Calculated properties

formula & space group & functional & crystallographic density D_x [g cm⁻³] & average nearest-neighbor distance ⟨d_NN⟩ [Å] & unit-cell edge length a [Å] & b-axis lattice constant [Å] & c-axis lattice parameter [Å] & lattice angle β of the conventional cell [degrees] \\
\hline
SnGaInCd3O8 & Cm, #8 & DFT-LDA & 6.938 & 2.039 & 18.10 & 3.358 & 6.094 & 96.78 \\